HfZrSnO5 (space group R-3m, no. 166) was studied in r²SCAN+rVV10, where its mean atomic volume equals 14 Å^3/atom.

ZnTi2Te4 (space group C2/m, no. 12) was studied in DFT-r2SCAN, where its magnetic moment equals 0.3 μB per atom.

KFe3Mo2O11 (space group P321, no. 150) was studied in r²SCAN+U, by a search for non-collinear orders, where its total magnetic moment allowing for noncollinear order equals 0.00 μB per formula unit.

Within DFT-r2SCAN, Y3BO3N2 (space group R3m) is found to have a ΔEf of -2.8 eV per atom.

La4Fe3ZnSi4 (space group P-42m, no. 111) was studied in DFT-r2SCAN, where its calculated band gap equals 0.0 eV.

Within DFT-r2SCAN, NdYSc2O6 (space group P21/m, no. 11) is found to have a density ρ of 5.51 g/cm3 and a decomposition energy (negative if stable) of 14 meV atom⁻¹.

Within r²SCAN+rVV10, aluminium thiophosphate (AlPS4) (space group I222, no. 23) is found to have a shear modulus of 9 GPa and a Young's modulus (Y) of 22 GPa.

Ta2Fe3Ge (space group P63/mmc, no. 194) was studied in DFT-r2SCAN, where its shear modulus equals 104 GPa and its Young's modulus (Y) equals 265 GPa.

InNbF8 (space group P21212, no. 18) was studied in r²SCAN+rVV10, where its mean atomic volume equals 14 Å^3/atom.

FePdSb4 (space group P2/m, no. 10) was studied in r²SCAN+rVV10, where its mean atomic volume equals 22 Å^3/atom.

NiIn2GeO6 (space group P1, no. 1) was studied in r²SCAN+U (remark: the magnetic order is undecided), where its site magnetic moment (max.) equals 1.71 μ_B, its magnetisation μ0M equals 0.10 T and its energy by which FM order is favored over the best competing order equals -2 meV per magnetic atom.

Within DFT-HSE06, Na4CuO3 (space group Immm, no. 71) is found to have a calculated direct band gap of 2.28 eV, a density ρ of 2.66 g/cm3 and a decomposition energy (negative if stable) of 80 meV atom⁻¹.